Simulation summary

1. α-cristobalite SiO2(101) with 4.9 single silanols per nm², band of the C-H stretch of CH bonded to two C and Hf (10 modes per cell) at the reacting site after the step O-H* + HfCp2Me2 → O-Hf(C5H5)2Me* + CH4, 1.6 nm² cell: rev-vdW-DF2 (remark: the product may have lower forms) mean length of the stretching bonds 1.089 Å